Compound & Space group & Case & Method & Remark & Result \\
\hline
Ni & Fm-3m & Zr on Ni's site & RPBE & this method missed its lab check & formation energy relative to the unstrained crystal at -1.5% hydrostatic volume strain 170 meV; formation energy relative to the unstrained crystal at +1.5% hydrostatic volume strain -162 meV; strain-induced change in formation energy, (111) biaxial strain of -2% 329 meV; strain-induced change in formation energy, (111) biaxial strain of +2% -300 meV; strain-induced shift in formation energy, uniaxial stress along [100], ε = -1% 31 meV; strain-induced shift in formation energy, uniaxial stress along [100], ε = +1% -32 meV \\
4H-SiC(0001) slab with one H adsorbed on every first-layer Si atom & - & band of the bend of SiH bonded to three C (8 modes per cell) at the reacting site after the step Si-H* + HfCl4 → Si-HfCl3* + HCl, 1.0 nm² cell & DFT (PBEsol) & not checked against measurements; the product may have lower forms; less sure, as it couples to atoms that were held & per-cell infrared absorption intensity for light polarized normal to the surface 18 km/mol \\
β-Ga$_{2}$O$_{3}$ & C2/m & V$_\text{O}$, charge +1, spin 1/2, on the O site with 3 Ga at a mean 1.91 Å, about Cs symmetry, nucleus: O with 3 Ga at 1.85 to 1.90 Å, 3.47 Å from the atom with the most spin, mean of 2 alike & HSE06 hybrid DFT & this charge is never the stable one & ¹⁷O HFC principal value A$_{ii}$ (lowest in magnitude) -15.1 MHz; ¹⁷O A-tensor eigenvalue of intermediate magnitude -15.2 MHz; ¹⁷O A-tensor eigenvalue of largest magnitude -21.6 MHz; core-polarization contribution to the ¹⁷O isotropic hyperfine coupling constant 1.25 MHz \\
gaseous SiH(OEt)3⁺ & - & doublet, cation of: triethoxysilane & ωB97X-D3(BJ) & - & Hirshfeld charge of the silicon atom 0.56 e; Hirshfeld (stockholder) charge of the terminal H directly attached to the central Si -0.04 e; least positive Hirshfeld charge on one ethoxo ligand 0.00 e; most positive Hirshfeld charge on one ethoxo ligand 0.47 e; Hirshfeld N$_{α}$ − N$_{β}$ for the Si atom 0.01; Hirshfeld spin density on the terminal H of the central Si atom 0.00 \\